{"compound": "tetragonal Cu7GaSi2", "space_group": "I4/mmm", "method": "r²SCAN", "density of electronic states g(E) within roughly 0.2 eV on either side of the Fermi level [states/eV per atom]": 0.275}
{"compound": "Zr3Ti2Zn", "space_group": "P4/mmm", "system": "(110) surface, 4.3 Å film", "method": "LDA", "density of electronic states g(E) within roughly 0.2 eV on either side of the Fermi level [states/eV per atom]": 1.149}
{"compound": "orthorhombic Co2Al(100) surface", "space_group": "Cmmm", "system": "8.0-Å-thick slab", "method": "optB88-vdW", "density of electronic states g(E) within roughly 0.2 eV on either side of the Fermi level [states/eV per atom]": 1.094, "spin polarisation in the vicinity of the Fermi level [%]": -54.84, "max. atomic spin moment ms [Bohr magnetons]": 1.698}
{"compound": "tetragonal YHfNi", "space_group": "P4/nmm", "method": "HSE12", "density of electronic states g(E) within roughly 0.2 eV on either side of the Fermi level [states/eV per atom]": 0.730}
{"compound": "Ca5Au4In", "space_group": "P4/mmm", "method": "HSE", "density of electronic states g(E) within roughly 0.2 eV on either side of the Fermi level [states/eV per atom]": 0.504}
{"compound": "Y3AuZn2", "space_group": "P-3m1", "system": "(11-20) surface, 7.5 Å film", "method": "GGA-PBEsol", "density of electronic states g(E) within roughly 0.2 eV on either side of the Fermi level [states/eV per atom]": 1.036}
{"compound": "rhombohedral InCrO2(11-20) surface", "space_group": "R-3m", "system": "7.5-Å-thick slab", "method": "GGA-PBEsol", "density of electronic states g(E) within roughly 0.2 eV on either side of the Fermi level [states/eV per atom]": 0.469, "spin polarisation in the vicinity of the Fermi level [%]": 61.22, "max. atomic spin moment ms [Bohr magnetons]": 2.385}
{"compound": "Sc5Ru4In", "space_group": "P4/mmm", "method": "r²SCAN+rVV10", "density of electronic states g(E) within roughly 0.2 eV on either side of the Fermi level [states/eV per atom]": 0.541}
{"compound": "hexagonal Sc2SbSe(11-20) surface", "space_group": "P-6m2", "system": "7.9-Å-thick slab", "method": "r²SCAN", "density of electronic states g(E) within roughly 0.2 eV on either side of the Fermi level [states/eV per atom]": 0.650}
{"compound": "MnPSe4", "space_group": "C2/m", "system": "sheet, 2 layers", "method": "rVV10", "density of electronic states g(E) within roughly 0.2 eV on either side of the Fermi level [states/eV per atom]": 0.244, "spin polarisation in the vicinity of the Fermi level [%]": -5.86, "max. atomic spin moment ms [Bohr magnetons]": 2.583}
{"compound": "tetragonal Ta4PtNi(101) surface", "space_group": "P4/mcc", "system": "3.9-Å-thick slab", "method": "BEEF-vdW", "density of electronic states g(E) within roughly 0.2 eV on either side of the Fermi level [states/eV per atom]": 1.191}
{"compound": "CaY3", "space_group": "P63/mmc", "method": "LDA", "density of electronic states g(E) within roughly 0.2 eV on either side of the Fermi level [states/eV per atom]": 2.148}
{"compound": "hexagonal HfFe6Sn6(10-11) surface", "space_group": "P6/mmm", "system": "8.1-Å-thick slab", "method": "r²SCAN", "remark": "not the ground state", "density of electronic states g(E) within roughly 0.2 eV on either side of the Fermi level [states/eV per atom]": 0.580, "spin polarisation in the vicinity of the Fermi level [%]": -16.29, "max. atomic spin moment ms [Bohr magnetons]": 2.953}
{"compound": "hexagonal La3CSb(10-10) surface", "space_group": "P6_3/mmc", "system": "12.1-Å-thick slab", "method": "HISS", "density of electronic states g(E) within roughly 0.2 eV on either side of the Fermi level [states/eV per atom]": 0.888}
{"compound": "trigonal La4Au2Ag3(11-20) surface", "space_group": "P-3m1", "system": "10.2-Å-thick slab", "method": "BLYP", "density of electronic states g(E) within roughly 0.2 eV on either side of the Fermi level [states/eV per atom]": 1.039}
{"compound": "tetragonal LaYBi(001) surface", "space_group": "I4/mmm", "system": "8.9-Å-thick slab", "method": "vdW-DF-cx", "density of electronic states g(E) within roughly 0.2 eV on either side of the Fermi level [states/eV per atom]": 0.945}
{"compound": "tetragonal GdAu2Si2(100) surface", "space_group": "I4/mmm", "system": "6.3-Å-thick slab", "method": "r²SCAN", "density of electronic states g(E) within roughly 0.2 eV on either side of the Fermi level [states/eV per atom]": 0.483, "spin polarisation in the vicinity of the Fermi level [%]": -0.41, "max. atomic spin moment ms [Bohr magnetons]": 7.251}
{"compound": "tetragonal ordered Mg0.2Cd0.8O", "space_group": "I4/m", "method": "GGA-PBEsol", "density of electronic states g(E) within roughly 0.2 eV on either side of the Fermi level [states/eV per atom]": 0.128, "Voigt–Reuss–Hill shear modulus [GPa]": 55.16, "Young's modulus E in the Hill approximation [GPa]": 146.9, "second-order elastic constant C11 [GPa]": 213.1, "second-order elastic constant C12 [GPa]": 110.5, "second-order elastic constant C13 [GPa]": 111.0}
{"compound": "trigonal PdCo2NiGe2(11-20) surface", "space_group": "P3m1", "system": "6.0-Å-thick slab", "method": "EV93", "density of electronic states g(E) within roughly 0.2 eV on either side of the Fermi level [states/eV per atom]": 0.828, "spin polarisation in the vicinity of the Fermi level [%]": -25.17, "max. atomic spin moment ms [Bohr magnetons]": 1.225}
{"compound": "monoclinic PtSeTe(010) surface", "space_group": "C2/m", "system": "6.0-Å-thick slab", "method": "GGA-PBEsol", "density of electronic states g(E) within roughly 0.2 eV on either side of the Fermi level [states/eV per atom]": 0.562}
{"compound": "MnAu8Cu2", "system": "(110) slab, ~8 Å thick, indexed on the ordered crystal's axes", "method": "GGA-PBEsol", "density of electronic states g(E) within roughly 0.2 eV on either side of the Fermi level [states/eV per atom]": 0.377, "spin polarisation in the vicinity of the Fermi level [%]": -9.68, "max. atomic spin moment ms [Bohr magnetons]": 4.100}
{"compound": "hexagonal Hf6PtSe2(10-10) surface", "space_group": "P-62m", "system": "19.2-Å-thick slab", "method": "GGA-PBEsol", "density of electronic states g(E) within roughly 0.2 eV on either side of the Fermi level [states/eV per atom]": 0.733}
{"compound": "VW4Si3", "space_group": "I4/mcm", "system": "(101) surface, 4.3 Å film", "method": "GGA-PBEsol", "density of electronic states g(E) within roughly 0.2 eV on either side of the Fermi level [states/eV per atom]": 0.525}
{"compound": "FeB-type ZrGe", "method": "r²SCAN+D3(BJ)", "density of electronic states g(E) within roughly 0.2 eV on either side of the Fermi level [states/eV per atom]": 0.223}